First-principles data

Task: estimate the AM05 result for triclinic ScZn2SbSO5 (P1, #1) (remark: doubtful: it includes the strain energy of another functional's geometry).
Answer: formation energy referenced to the R3 phases of ScZn2SbO6 and ScZn2SbS6 48.36 meV atom⁻¹